First-principles data

Task: estimate the anisotropic Eliashberg theory in PBEsol result for Pd2AgH2 [I4/mmm].
Answer: anisotropic Eliashberg Tc 6.5 K

Task: estimate the anisotropic Eliashberg theory in PBEsol result for Al5Ba5Pb [P-6m2].
Answer: anisotropic Eliashberg Tc 0.2 K

Task: estimate the anisotropic Eliashberg theory in PBEsol result for Ge3Pt2Zn [P-4m2].
Answer: anisotropic Eliashberg Tc 0.5 K

Task: estimate the anisotropic Eliashberg theory in PBEsol result for BeBrSc [P-3m1].
Answer: anisotropic Eliashberg Tc 1.5 K